DFT results

Calculations on a B32 LiCd(100) slab with r2SCAN meta-GGA yield a work function φ of 3.4 eV. Calculations on a monoclinic Ga2Se3(100) slab with r2SCAN meta-GGA (remark: may be polar) yield an E_surf of 0.5 J/m².